| formula | system | method | remark | result |
|---|---|---|---|---|
| Co(iPr-dad) adsorbed on Co/Si-terminated CoSi2(110) | iPr-dad: 1,4-diisopropyl-1,4-diazabutadiene | rev-vdW-DF2 | - | shortest adsorbate-to-substrate Co–Si bond distance 2.29 Å; shortest Co_ads–Co_surf distance 2.59 Å; shortest adsorbate-to-substrate C–Si bond distance 2.00 Å; shortest adsorbate-to-substrate N–Si bond distance 1.76 Å; d_max(C-C) within the adsorbate 1.53 Å; cobalt–nitrogen bond length in the adsorbate 1.97 Å |
| Co/Si-terminated CoSi(100) with adsorbed Co(CO)3 | - | rev-vdW-DF2 | some starts fell apart, so it may be short-lived | shortest adsorbate-to-substrate Co–Si bond distance 2.12 Å; shortest Co_ads–Co_surf distance 2.62 Å; shortest adsorbate-to-substrate C–Co bond distance 1.83 Å; r_max(Co–C), adsorbate-internal bonds 2.01 Å; r_max(C–O), adsorbate-internal bonds 1.18 Å |